When BaCa3Pt6Cu2 [R3m] is calculated with DFT-r2SCAN, the calculated band gap is 0.00 eV. We ran SG4 on tetragonal V₆ZnHgN [#139] (remark: doubtful: it includes the strain energy of another functional's geometry) and found that its formation energy is -0.29 eV per atom. When cubic RuPtP(110) [#216] (7.8 Å film) is calculated with DFT (LDA), the work function is 5.15 eV. When a (110) thin film of Ti₃WIr₂ (about 9 Å thick ({110} on the underlying cubic axes), with Rh for the outermost Ir) is calculated with DFT-PBEsol, the density of states within about 0.2 eV of the Fermi level is 0.979 states/eV per atom. When neutral interstitial Nb (Nbᵢ) in rhombohedral LiBa₅Nb₄O₁₅ [#166] (25-atom cell) is calculated with DFT-r2SCAN, the density of states within about 0.4 eV of the Fermi level is 0.281 states/eV per atom. We ran DFT-PBEsol on trigonal Sc₃MnAl₃Si₂ [#157] (remark: not the ground state) and found that its density of states within about 0.4 eV of the Fermi level is 0.528 states/eV per atom, its spin polarisation near the Fermi level is -45.61 % and its largest spin moment on one atom is 1.633 μB. When the (110) surface plane of cubic BaSiF₆ (barium hexafluorosilicate) [#225] (9.0 Å film) is calculated with HSE12+SOC, the ionization energy is 9.24 eV. When a neutral Zn interstitial in La6PtZn5 [C2/m] (36-atom cell, from the pure elements) is calculated with DFT-PBEsol, the formation energy is 0.53 eV. When Cd substituting for Bi (next to 6 Te) in Bi3Te2S [P-3m1] (4.17% Cd) is calculated with HSE06+D3(BJ), the calculated widest gap near the Fermi level is 0.202 eV and the calculated gap between filled and empty levels is 0.000 eV. When a neutral Ru-on-Al antisite defect (Ru_Al) in cubic RuRhAlSi [#216] (32-atom cell) is calculated with SCAN, the density of states within about 0.4 eV of the Fermi level is 0.423 states/eV per atom. When a neutral missing H atom (V_H) (site 1 of 2) in triclinic AgH₂SO₅ [#2] (36-atom cell) is calculated with DFT-r2SCAN, the mean outward shift of the defect site's first shell of neighbours is 0.083 Å and the largest shift of a host atom is 0.252 Å. When rhombohedral In₅Sn(10-10) [#155] (6.6 Å film) is calculated with DFT-r2SCAN, the density of states within about 0.2 eV of the Fermi level is 0.454 states/eV per atom. We ran r2SCAN+SOC on Y substituting for Hf (Y_Hf) in trigonal HfZrAsP [#164] (1 in 8) (remark: doubtful: it includes the strain energy of another functional's geometry) and found that its substitution energy is -0.51 eV. We ran r2SCAN+D3(BJ) on Zr substituting for Hf in HfTe3 [P21/m] (1 in 8) and found that its substitution energy is -0.42 eV. When tetragonal Sc₂GaSn₃ [#141] is calculated with DFT-PBEsol (remark: without LO-TO splitting), the highest zone-center phonon is 247 cm⁻¹. We ran rVV10 on monoclinic TiCl₃ (titanium trichloride) [#15] and found that its density of states within about 0.4 eV of the Fermi level is 0.544 states/eV per atom and its largest spin moment on one atom is 0.804 μB.